First-principles data

Ge1 Hf1 Ti1 [P-62m]
functional: r2SCAN
permittivity at 633 nm (ε1): -1.2
permittivity at 633 nm (ε2): 20

SrPd4Ag8 [I4/mmm]
functional: r2SCAN
absorption of a small sphere in water (400 to 700 nm): 26 μm²/μm³
absorption of a small sphere in water (700 to 1350 nm): 5.5 μm²/μm³

Al1 Nb1 [P4/mmm]
functional: r2SCAN
quadrupole coupling size (Al): 9.39 MHz
highest NQR line (Al): 2.82 MHz

As4 Au1 Cu3 Sr2 [P-4m2]
functional: r2SCAN
interband ε2 (0.5 eV): 55
interband ε2 (0.75 eV): 30
interband ε2 (1 eV): 16
interband ε2 (1.25 eV): 7.7
interband ε2 (1.5 eV): 5.7
interband ε2 (2 eV): 7.6

Ca2 Cu4 Ga1 Si3 [P4mm]
functional: r2SCAN
nearest neighbours (Cu–Si): 2.36 Å
nearest neighbours (Cu–Ga): 2.45 Å
nearest neighbours (Ca–Si): 3.11 Å

TaNiRh2 [P4/mmm]
functional: r2SCAN
resistivity times mean free path along worst axis: 19.9 ×10⁻¹⁶ Ω m²
spin polarisation of current: -26 %

Ca2 Rh3 Sb1 [R-3m]
functional: r2SCAN
plasma frequency: 3.48 eV
rms Fermi velocity: 4.12 ×10⁵ m/s
resistivity times mean free path: 18.3 ×10⁻¹⁶ Ω m²
lowest plasma frequency: 3.21 eV
highest plasma frequency: 3.96 eV
resistivity times mean free path along best axis: 16.1 ×10⁻¹⁶ Ω m²

Cl4 Na2 Ra1 [Cmcm]
functional: r2SCAN+rVV10
formation energy: -2.45 eV/atom